Simulation summary

[PBEsol] Zr5In (Cmmm): lowest optical phonon at the zone centre (negative if imaginary) = 97.13 cm⁻¹
[HSE03] InMg3Ni2Rh2 (Fmmm, #69), -1.5% biaxial strain in the (100) plane: volume = 14.4 Å³ per atom